Task: estimate the DFT (r2SCAN) result for Cu diffusion in bulk hcp Ru (remark: this method missed its lab check).
Answer: activation energy including any defect formation 4.74 eV

Task: estimate the RPBE result for Ag self-diffusion along the Σ5 (210)[001] symmetric tilt grain boundary in fcc Ag (remark: the same calculation in r2SCAN missed its lab check).
Answer: activation energy including any defect formation (along [001]) 0.46 eV

Q: What does DFT (r2SCAN) give for GB diffusion of Cu in fcc Au, Σ9 (221)[11̄0] symmetric tilt boundary (remark: this method missed its lab check)?
A: The activation energy including any defect formation (along [1-10]) is 0.62 eV and the activation energy including any defect formation (along [11-4]) is 1.04 eV.

Task: estimate the DFT (PBEsol) result for O diffusion along the Σ3 (111)[1-10] symmetric tilt grain boundary in fcc Cu (remark: the same calculation in r2SCAN missed its lab check).
Answer: activation energy including any defect formation (along [1-10]) 0.63 eV, activation energy including any defect formation (along [11-2]) 0.63 eV, activation energy in the easiest direction minus the bulk's 0.06 eV and activation energy in the easiest direction minus the bulk's, plus the segregation energy -0.03 eV

Q: What does DFT (PBEsol) give for GB diffusion of Si in fcc Al, Σ9 (221)[11̄0] symmetric tilt boundary (remark: the same calculation in r2SCAN missed its lab check)?
A: The activation energy including any defect formation (along [1-10]) is 0.68 eV, the activation energy including any defect formation (along [11-4]) is 1.03 eV, the activation energy in the easiest direction minus the bulk's is -0.60 eV and the activation energy in the easiest direction minus the bulk's, plus the segregation energy is -0.80 eV.

Task: estimate the DFT (PBEsol) result for Ir self-diffusion along the coincidence interface of Ir(111) with N-terminated WC-type TaN(0001) (matched at 16:13 surface cells, rotated by 13.9°, TaN strained by 2.7% and 2.7%) (remark: the same calculation in r2SCAN missed its lab check; an idealized interface).
Answer: activation energy including any defect formation (along [-101]) 2.31 eV, activation energy including any defect formation (along [1-21]) 2.31 eV and activation energy in the easiest direction minus the bulk's -2.40 eV

Task: estimate the DFT (r2SCAN) result for self-diffusion in bulk Mo (remark: this method missed its lab check).
Answer: activation energy including any defect formation 4.42 eV

Task: estimate the DFT (PBEsol) result for diffusion of C along the coincidence interface between Rh(111) and N-terminated TiN(111) (domain-matched at 16:13 surface unit cells, 13.9° twist, TiN carrying strains of -0.4% and -0.4%) (remark: the same calculation in r2SCAN missed its lab check; an idealized interface).
Answer: activation energy including any defect formation (along [-101]) 1.37 eV, activation energy including any defect formation (along [1-21]) 1.37 eV, activation energy in the easiest direction minus the bulk's -0.45 eV and activation energy in the easiest direction minus the bulk's, plus the segregation energy -0.54 eV

Task: estimate the RPBE result for W self-diffusion along the Σ19 (116)[1-10] symmetric tilt grain boundary in bcc W (remark: the same calculation in r2SCAN missed its lab check).
Answer: activation energy including any defect formation (along [1-10]) 1.63 eV and activation energy including any defect formation (along [33-1]) 2.32 eV

Q: What does RPBE give for C diffusion along the Σ9 (221)[1-10] symmetric tilt grain boundary in fcc Rh (remark: the same calculation in r2SCAN missed its lab check)?
A: The activation energy including any defect formation (along [1-10]) is 0.46 eV, the activation energy including any defect formation (along [11-4]) is 1.66 eV, the activation energy in the easiest direction minus the bulk's is -1.08 eV and the activation energy in the easiest direction minus the bulk's, plus the segregation energy is -1.57 eV.

Task: estimate the DFT (r2SCAN) result for Mo self-diffusion along the coincidence interface of Mo(110) with Ru(0001) (matched at 15:16 surface cells, rotated by 24.7°, Ru strained by 3% and 0.9%) (remark: this method missed its lab check; an idealized interface).
Answer: activation energy including any defect formation (along [-111]) 3.31 eV and activation energy including any defect formation (along [1-12]) 3.31 eV

Task: estimate the DFT (PBEsol) result for self-diffusion along a grain boundary in fcc Ir (Σ9 symmetric tilt, plane (114), axis [11̄0]) (remark: the same calculation in r2SCAN missed its lab check).
Answer: activation energy including any defect formation (along [1-10]) 2.45 eV, activation energy including any defect formation (along [22-1]) 3.32 eV and activation energy in the easiest direction minus the bulk's -2.25 eV

Task: estimate the DFT (r2SCAN) result for Rh self-diffusion along the coincidence interface of Rh(111) with O-terminated α-quartz SiO2(0001) (domain-matched at 13:4 surface unit cells, 13.9° twist, SiO₂ carrying strains of -1.5% and -1.5%) (remark: this method missed its lab check; an idealized interface).
Answer: activation energy including any defect formation (along [-101]) 2.13 eV and activation energy including any defect formation (along [1-21]) 2.13 eV